Simulation summary

* Ba4Mg2B3C9O15N9 in P1: HSE static relative permittivity 8.4
* c-boron arsenide: HSE06+D3 static relative permittivity 8.9
* Y2Zr3O9 in P-1: r²SCAN static relative permittivity 26.2
* Be2(BO3)F in R32: r²SCAN static relative permittivity 4.1